First-principles data

Formula	Case	Theory	Remark	Mean ICOHP of the intact back bonds to Pd before the modification (surface Pd bonded to 1 Br of the added atoms) [eV]	Mean ICOHP of the intact back bonds to Pd after the modification (surface Pd bonded to 1 Br of the added atoms) [eV]
palladium (111) surface, bare before adsorption, with 5.1 × 10¹⁴ Br atoms/cm² adsorbed	0.79 nm^2 surface supercell	r2SCAN+rVV10	from a provisional projection; its electronic state is in doubt; r2SCAN+rVV10's magnetism here may be an artefact	-0.91	-0.85